## α-cristobalite SiO2(101) with 2.4 OSiMe3 and 2.4 OH per nm², reaction O-H* + InMe3 → O-InMe2* + CH4 (first ligand exchange), 1.63 nm² cell
r²SCAN+rVV10 results
highest occupied level of the slab relative to the vacuum level before the reaction: -6.86 eV
E$_{LUMO}$ − E$_{vac}$ of the slab before reaction: -0.94 eV
change in the supercell dipole moment along the outward surface normal from the pre-reaction surface to the TS: 0.07 e Å